First-principles data

[r2SCAN+D3(BJ)] rhombohedral scandium indium selenide (ScIn2Se4) [R-3m]: density of states within about 0.2 eV of the Fermi level = 0.504 states/eV per atom
[PBEsol] SbP5 [P21/m], (001) surface, 16.3 Å film: density of states within about 0.2 eV of the Fermi level = 0.114 states/eV per atom
[r²SCAN] cubic lithium zinc silicide (Li2ZnSi) [F-43m] (remark: doubtful: it includes the strain energy of another functional's geometry): energy of formation = -0.28 eV/atom
[PBEsol] V2Al3, (100) film, about 9 Å thick ({310} on the underlying cubic axes): work function = 3.98 eV
[HSE06+D3] monoclinic AsSe2 [C2/m], sheet, number of layers: 3: electron affinity = 4.08 eV
[PBEsol] Mn3FeCo4 [P4/mmm], neutral Co-on-Fe antisite, 32-atom cell: density of states within about 0.4 eV of the Fermi level = 0.882 states/eV per atom, spin polarisation near the Fermi level = 38.83 %, net spin moment of the cell = 66.42 μB, largest spin moment on one atom = 2.818 μB
[r²SCAN] tetragonal In2MgPo4 [I-42m], (101) surface, thickness t = 17.1 Å: surface energy = 0.32 J/m2
[HSE06] YSc2N3 [P21/m], (100) surface, 16.9 Å film: electron affinity = 2.47 eV